With HSE06, we obtain for N occupying the oxygen site in underdense a-InGaZnO4 (ρ = 5.53 g cm⁻³) (O site with Ga–O = 1.90 Å, Zn–O = 2.02, 2.12 Å and In–O = 2.11 Å before defect formation) (remark: a learned potential made the glass; not checked against measurements, and a related check on crystals missed; a single hole may be bound too weakly; one site in one model) a U_eff of -0.70 eV.